Computed values

Task: estimate the r2SCAN+rVV10//rev-vdW-DF2 result for the reaction Mo(acac)3* → Mo(CH3C(O)CC(CH3)O)(acac)2* + H* on Mo(110) precovered with 14.3 Zn per nm² (1.75 nm² cell, acac: acetylacetonate) (remark: the same calculation in rev-vdW-DF2 missed its lab check on clean surfaces' barriers; the clean surface was searched harder than the layer; it binds differently on the clean surface).
Answer: change in apparent activation energy relative to the clean surface, both measured from the gas phase 7.72 eV